Calculations on lithium at an interstitial site adjacent to zirconium substituting for silicon in quartz (SiO<sub>2</sub>) (space group P3<sub>2</sub>21) (net magnetization 1 μB (q = 0), 0 μB (q = -1)) with DD-r²SCAN yield a mass-weighted displacement ΔQ between the charge states (0/-1) of 10.92 amu^½ Å and a largest displacement of an atom between the charge states (0/-1) of 1.63 Å.
With r2SCAN, we obtain for fluorine at an interstitial site adjacent to aluminum substituting for gallium in InGaZnO<sub>4</sub> (space group P2/m) (ordered cations, spin moment of 1 μB in the 0 charge state and 0 μB in the -1 charge state) a mass-weighted displacement ΔQ between the charge states (0/-1) of 1.60 amu^½ Å and a largest displacement of an atom between the charge states (0/-1) of 0.17 Å.